Calculated properties

Cd16PdTe16 [R3m] by hybrid DFT (HSE06) -> computed SOC-corrected band gap 0.89 eV
monoclinic GeSi11C12 [Pm] by hybrid DFT (HSE06) -> computed SOC-corrected band gap 3.09 eV
trigonal LiY8Cu3P4O8 [P-3m1] by hybrid DFT (HSE06) -> computed SOC-corrected band gap 1.22 eV
Ba2Sr2HfZr3O12 [Pc] by hybrid DFT (HSE06) -> computed SOC-corrected band gap 5.08 eV
trigonal Y18MnMo5O36 [P-3] by r2SCAN+U -> computed SOC-corrected band gap 1.36 eV
Sr3B2N4 [Pm-3m] by hybrid DFT (HSE06) -> computed SOC-corrected band gap 3.06 eV
tetragonal Cd15PbGe8Si8P32 [P-4] by r2SCANh -> computed SOC-corrected band gap 1.07 eV, theoretical density 4.36 g/cc
Mg26Cd9SnTe36 [P-4m2] by HSEsol -> computed SOC-corrected band gap 1.53 eV, theoretical density 4.37 g/cc, formation energy ΔEcp relative to the most competing phases 17 meV per atom
tetragonal LiCd2In5As4Te4 [P-421m] by hybrid DFT (HSE06) -> computed SOC-corrected band gap 0.15 eV
Ag15Ge2P15N32 [P1] by r2SCANh -> computed SOC-corrected band gap 2.75 eV, theoretical density 6.25 g/cc, formation energy ΔEcp relative to the most competing phases 135 meV per atom
tetragonal Mg31Zn8RuO40 [P4/mmm] by hybrid DFT (HSE06) -> computed SOC-corrected band gap 2.59 eV
tetragonal Ag16BiAl7B8Se32 [P-4] by r2SCANh -> computed SOC-corrected band gap 1.70 eV, theoretical density 5.55 g/cc, formation energy ΔEcp relative to the most competing phases 46 meV per atom